optB88-vdW gives CsK3Se2S4 [Cm] a theoretical band gap of 1.15 eV.